Computed values

| Compound | Space group | Method | Remark | Result |
|---|---|---|---|---|
| SrCu2SiSe4 | I222 | HSE06 | - | computed minimum direct band gap 1.31 eV; computed Eg (with SOC) 1.31 eV |
| YCuSnS3 | Cmcm | HSE06 | - | computed minimum direct band gap 2.37 eV; computed Eg (with SOC) 2.01 eV; computed smallest direct gap including spin–orbit coupling (SOC) 2.36 eV |
| TlScVCl6 | P-31c | HSE06 | - | computed minimum direct band gap 3.22 eV; computed Eg (with SOC) 3.19 eV |
| Ag3Sc3ZrTe8 | R-3m | HSE06 | - | computed minimum direct band gap 0.91 eV; computed Eg (with SOC) 0.31 eV; computed smallest direct gap including spin–orbit coupling (SOC) 0.59 eV |
| SrSnSe3 | P21/c | r²SCAN+rVV10 | - | computed minimum direct band gap 1.29 eV; computed Eg (with SOC) 1.17 eV |
| Ag3TaTe2Se2 | Cmm2 | HSE06 | - | computed minimum direct band gap 2.49 eV; computed Eg (with SOC) 1.88 eV; computed smallest direct gap including spin–orbit coupling (SOC) 2.42 eV |
| C14H18I2N2P2 | P21 | HSE06 | - | computed minimum direct band gap 2.80 eV; computed Eg (with SOC) 2.61 eV; computed smallest direct gap including spin–orbit coupling (SOC) 2.67 eV |
| C20H40N4P2 | P-1 | r²SCAN+rVV10 | - | computed minimum direct band gap 3.00 eV |
| AgTeO4 | Pca21 | HSE06 | - | computed minimum direct band gap 1.91 eV |
| SrNdAl3O7 | Cmm2 | HSE06 | 4f levels left out | computed minimum direct band gap 6.22 eV |
| PdV3O9 | C2/c | HSE06 | - | computed minimum direct band gap 1.62 eV |
| KYbSiS4 | P21 | HSE06 | - | computed minimum direct band gap 2.03 eV |